Computed values

crystal	space group	case	method	result
monoclinic SnTiRbCl6	C2	-	r2SCAN+U+rVV10	Rb 4p PDOS per atom integrated over occupied states 6.0; VBM-referenced center of mass of the occupied Rb 4p partial DOS -10.17 eV; Ti 3d PDOS per atom integrated over occupied states 2.4; VBM-referenced center of mass of the occupied Ti 3d partial DOS -2.49 eV; Sn 5s PDOS per atom integrated over occupied states 1.9; VBM-referenced center of mass of the occupied Sn 5s partial DOS -4.92 eV
I-AuBr	-	-	r2SCAN+rVV10	valence-band separation E_v1 − E_v2 0.46 eV
monoclinic ZnAgRuLa2	P2_1/m	-	r²SCAN	atomic volume 24 Å3/atom
cubic AmCuCs2Cl6	Fm-3m	-	r2SCAN+rVV10	V_zz(Cs) -0.22 ×10²¹ V/m²; cesium electric field gradient (EFG) asymmetry parameter 0.00; Cs NQCC (absolute value) 0.018 MHz; highest zero-field quadrupole resonance frequency of the Cs nuclei 0.004 MHz; V_zz(Cu) -0.47 ×10²¹ V/m²; copper electric field gradient (EFG) asymmetry parameter 0.00
triclinic C24H32N4O6	P-1	-	r2SCAN+rVV10	hole effective mass m_h* at 9° to the [110] axis 22 mₑ
cubic RhV3N	Pm-3m	-	r²SCAN	V_zz(V) -7.29 ×10²¹ V/m²; vanadium electric field gradient (EFG) asymmetry parameter 0.14; V NQCC (absolute value) 9.17 MHz; highest zero-field quadrupole resonance frequency of the V nuclei 1.96 MHz; V_zz(Rh) 0.57 ×10²¹ V/m²; rhodium electric field gradient (EFG) asymmetry parameter 0.00
GaPOSe3	P1	-	r²SCAN	shear elastic modulus 16.9 GPa; Young's modulus 41.2 GPa; ν 0.22; crystal density 4.02 g cm⁻³; B 22.0 GPa; universal anisotropy index (5G_V/G_R + K_V/K_R − 6) 2.3
monoclinic C9H14O5	P2_1	-	r2SCAN+rVV10 shifted to the HSE06 gap	long-wavelength refractive index 1.56; electronic dielectric constant 2.44; refractive index at 589 nm 1.57; long-wavelength birefringence 0.040; birefringence at a wavelength of 589 nm 0.043; Abbe number 73
monoclinic GaBa2LiS4	P2_1/m	-	r2SCAN+rVV10 shifted to the HSE06 gap	long-wavelength refractive index 2.18; electronic dielectric constant 4.74; refractive index at 589 nm 2.26; long-wavelength birefringence 0.051; birefringence at a wavelength of 589 nm 0.055; Abbe number 20
trigonal HfY2As3	P-3m1	-	r²SCAN	shear elastic modulus 65.8 GPa; Young's modulus 161 GPa; ν 0.22; crystal density 7.08 g cm⁻³; B 97.7 GPa; universal anisotropy index (5G_V/G_R + K_V/K_R − 6) 0.67
YHf2Zn6	P6/mmm	-	r²SCAN	hyperbolic window width 0.00 eV; ⟨ε_2^inter⟩ (800–2500 nm) 27
triclinic OsHg2F8	P-1	189Os Mössbauer spectrum	r²SCAN	Os IS (vs. 189Ir source) 1.13 mm/s
hexagonal Pd12Ca	P6/mmm	-	r²SCAN	plasma frequency ω_p 4.02 eV; root mean square (RMS) electron velocity on the Fermi surface 2.91 ×10⁵ m/s; ρ_0 × λ 9.69 ×10⁻¹⁶ Ω m²; minimum plasma frequency 4.02 eV; ħω_p (max) 4.03 eV; ρλ along the most favorable axis 8.16 ×10⁻¹⁶ Ω m²
rhombohedral ScY3Ca3Se8	R-3m	-	r2SCAN+rVV10	V_zz(Sc) -0.34 ×10²¹ V/m²; scandium electric field gradient (EFG) asymmetry parameter 0.00; Sc NQCC (absolute value) 1.80 MHz; highest zero-field quadrupole resonance frequency of the Sc nuclei 0.386 MHz
orthorhombic Ir3Ta2Ti	Cmmm	-	r²SCAN	Re ε_r at 633 nm wavelength 14; imaginary part of the dielectric constant at a wavelength of 633 nm 19
hexagonal Ga6Rh4La	P-6m2	-	r²SCAN	CIE 1976 lightness 82; a* value 0.00; color parameter b* 7; metric chroma C*_ab 7